Simulation summary

With r²SCAN+rVV10, we obtain for tetragonal P42/nmc Hf₀.₅Zr₀.₅O₂ with La and Nb substituting 12.5% and 12.5% of the cations, respectively (zero pressure, one Hf₁₂Zr₁₂La₄Nb₄O₆₄ SQS) (remark: not checked against measurements; the tetragonal cell is distorted, and is tetragonal only on average) a ⟨ε_∞⟩ of 5.00.
With LDA, we obtain for Te-substituted HfO₂ (monoclinic, P21/c) with a Te cation fraction of 12.5% (zero pressure, one Hf₂₈Te₄O₆₄ SQS) (remark: not checked against measurements) a ⟨ε_∞⟩ of 5.30.
With r²SCAN+rVV10, we obtain for Ba-doped tetragonal (P42/nmc) HfO₂ with Ba on 6.25% of cation sites and compensating vacancies on 3.12% of O sites (epitaxially strained to the (001) plane of the polar phase at 0% biaxial strain, in its own lowest-energy orientation, single Hf₃₀Ba₂O₆₂ SQS) (remark: not checked against measurements; the tetragonal cell is distorted, and is tetragonal only on average) a ⟨ε_∞⟩ of 4.66.
With r²SCAN+rVV10, we obtain for ZrO₂ with the monoclinic P21/c structure, Gd acceptors on 12.5% of the cation sublattice, O-site vacancies (3.12%) providing charge compensation (zero pressure, one Zr₂₈Gd₄O₆₂ SQS) (remark: not checked against measurements) a ⟨ε_∞⟩ of 4.74.
Calculations on polar orthorhombic (Pca21) ZrO2 with Sr on 9.38% of the cation sites and compensating vacancies on 4.69% of the O sites (stress-free, one quasi-random Zr29Sr3O61 cell) with r²SCAN+rVV10 (remark: not checked against measurements) yield a ⟨ε_∞⟩ of 4.82.
With r²SCAN+rVV10, we obtain for the polar o-phase of Hf₀.₅Zr₀.₅O₂ (space group Pca2_1) doped with W at 12.5% of cation sites and charge-balanced by vacancies on 6.25% of cation sites (zero pressure, one Zr₁₄Hf₁₂W₄O₆₄ SQS) (remark: not checked against measurements; the polar phase is strongly distorted) a ⟨ε_∞⟩ of 4.91.
Calculations on tetragonal (P42/nmc) Hf0.5Zr0.5O2 with Be on 3.12% of the cation sites and compensating vacancies on 1.56% of the O sites (clamped to the polar phase's (111) plane at +2% biaxial strain, in its own lowest orientation, one quasi-random Zr16Hf15BeO63 cell) with r²SCAN (remark: not checked against measurements; the tetragonal cell is distorted, and is tetragonal only on average) yield a ⟨ε_∞⟩ of 4.78.
With GGA-PBEsol, we obtain for ZrO₂:Er (Pca2₁, 6.25% cation-site substitution, 1.56% of O sites vacant for charge balance) (zero pressure, one Zr₃₀Er₂O₆₃ SQS) (remark: not checked against measurements) a ⟨ε_∞⟩ of 5.42.
With HSE, we obtain for Sc-doped tetragonal (P42/nmc) Hf₀.₂₅Zr₀.₇₅O₂ with Sc on 6.25% of cation sites and compensating vacancies on 1.56% of O sites (zero pressure, one Zr₂₃Hf₇Sc₂O₆₃ SQS) (remark: not checked against measurements) a ⟨ε_∞⟩ of 4.64.
Calculations on tetragonal (P42/nmc) ZrO₂ doped with 25 at.% Ge (cation basis) (zero pressure, one Zr₂₄Ge₈O₆₄ SQS) with HSE (remark: not checked against measurements; the tetragonal cell is distorted, and is tetragonal only on average) yield a ⟨ε_∞⟩ of 4.45.
Calculations on HfO₂:(Si,Ti) in the polar Pca2₁ phase, on 3.12% and 3.12% of cation sites respectively (zero pressure, one Hf₃₀SiTiO₆₄ SQS) with r²SCAN (remark: not checked against measurements) yield a ⟨ε_∞⟩ of 4.72.
Calculations on tetragonal (P42/nmc) HfO2 with In on 6.25% of the cation sites and Ta on 6.25% of the cation sites (stress-free, one quasi-random Hf28In2Ta2O64 cell) with GGA-PBEsol (remark: not checked against measurements; the tetragonal cell is distorted, and is tetragonal only on average) yield a ⟨ε_∞⟩ of 5.20.